Computed values

With PBEsol, we obtain for Ga2Al2As3Sb (space group Cmm2) (+3% uniaxial strain along [010], other dimensions held) a lowest q = 0 optical phonon frequency ν_opt (minus sign if imaginary) of 66.70 1/cm.

Calculations on Cr2InB2 (space group Cmmm, #65) with PBEsol yield a lowest q = 0 optical phonon frequency ν_opt (minus sign if imaginary) of 114.4 1/cm.

Calculations on AuLiF6 (space group R-3) with r2SCAN yield a lowest q = 0 optical phonon frequency ν_opt (minus sign if imaginary) of 125.7 1/cm, a lattice thermal conductivity (κxx + κyy + κzz)/3 at 300 K of 1.770 W m⁻¹ K⁻¹, a κ_lat ⊥ c at 300 K of 1.672 W m⁻¹ K⁻¹, a c-axis κ_lat at 300 K of 1.966 W m⁻¹ K⁻¹ and a mean κ_lat of the monoisotopic crystal at T = 300 K of 1.771 W m⁻¹ K⁻¹.

Calculations on CaCuO2 (space group P4/mmm) (-1.5% uniaxial strain along [110]) with HSE06 yield a lowest q = 0 optical phonon frequency ν_opt (minus sign if imaginary) of 160.3 1/cm.